First-principles data

Crystal, Space group, Method, Result
Sc2TeSe2, Immm, r2SCAN, lattice thermal conductivity along a at 300 K by the Boltzmann equation in r2SCAN 7.20 W/(m K); lattice thermal conductivity along b at 300 K by the Boltzmann equation in r2SCAN 6.67 W/(m K); lattice thermal conductivity along c at 300 K by the Boltzmann equation in r2SCAN 4.44 W/(m K); free path beyond which half of the heat is carried at 300 K by the Boltzmann equation in r2SCAN 31.4 nm; mean lattice thermal conductivity with one isotope of each element at 300 K by the Boltzmann equation in r2SCAN 6.19 W/(m K); share of the heat-carrying phonons' scattering that is by four-phonon collisions in r2SCAN at 300 K 15.22 %
Cu2CdGeSeS3, Cm, r2SCAN, lattice thermal conductivity along a at 300 K by the Boltzmann equation in r2SCAN 4.74 W/(m K); lattice thermal conductivity along b at 300 K by the Boltzmann equation in r2SCAN 4.43 W/(m K); lattice thermal conductivity along c at 300 K by the Boltzmann equation in r2SCAN 3.90 W/(m K); free path beyond which half of the heat is carried at 300 K by the Boltzmann equation in r2SCAN 127.3 nm; mean lattice thermal conductivity with one isotope of each element at 300 K by the Boltzmann equation in r2SCAN 4.20 W/(m K); share of the heat-carrying phonons' scattering that is by four-phonon collisions at 300 K by the Boltzmann equation in r2SCAN 15.7 %
half-Heusler ScNiBi, F-43m, r2SCAN+rVV10, lattice thermal conductivity along a at 300 K by the Boltzmann equation in r2SCAN 12.04 W/(m K); lattice thermal conductivity along b at 300 K by the Boltzmann equation in r2SCAN 12.04 W/(m K); lattice thermal conductivity along c at 300 K by the Boltzmann equation in r2SCAN 12.04 W/(m K); free path beyond which half of the heat is carried at 300 K by the Boltzmann equation in r2SCAN 73.1 nm; mean lattice thermal conductivity with one isotope of each element at 300 K by the Boltzmann equation in r2SCAN 12.15 W/(m K); share of the heat-carrying phonons' scattering that is by four-phonon collisions at 300 K by the Boltzmann equation in r2SCAN 5.2 %
CdAlBiTe, R3m, r2SCAN, lattice thermal conductivity along a at 300 K by the Boltzmann equation in r2SCAN 7.09 W/(m K); lattice thermal conductivity along b at 300 K by the Boltzmann equation in r2SCAN 7.09 W/(m K); lattice thermal conductivity along c at 300 K by the Boltzmann equation in r2SCAN 6.15 W/(m K); free path beyond which half of the heat is carried at 300 K by the Boltzmann equation in r2SCAN 99.4 nm; mean lattice thermal conductivity with one isotope of each element at 300 K by the Boltzmann equation in r2SCAN 6.86 W/(m K); share of the heat-carrying phonons' scattering that is by four-phonon collisions at 300 K by the Boltzmann equation in r2SCAN 23.0 %